Calculated properties

SrCaRuO4 (I4mm) / r2SCAN meta-GGA / site-resolved magnetic moment (Ru) 1.09 μ_B
Li2PaPt2 (R-3m, No. 166) / r2SCAN meta-GGA / CIELAB lightness L* 77 / a* value -5 / CIELAB b* -2 / chroma C* 5
Ca5PtGa2 (I4/mcm, No. 140) / r2SCAN meta-GGA / optical reflectivity R at 450 nm 54 % / optical reflectivity R at 550 nm 55 % / optical reflectivity R at 633 nm 53 % / optical reflectivity R at 650 nm 54 %
NaZnP (P4/nmm, No. 129) / r2SCAN meta-GGA / m_e* 0.28 mₑ
CuAlGeS4 (I-4, No. 82) / HSE06 hybrid DFT / calculated electronic band gap 3.0 eV
NaAuNpTe3 (Cmcm, No. 63) / r2SCAN+rVV10 / minimum Au–Te interatomic distance 2.73 Å / minimum Np–Te interatomic distance 3.07 Å / minimum Na–Te interatomic distance 3.29 Å
V2Cr2Mn (Cmcm, No. 63) / r2SCAN meta-GGA / net magnetic moment μ 0.0 μ_B/atom
Pt6Zn8Al (R-3, No. 148) / r2SCAN meta-GGA / volume 16 A^3/atom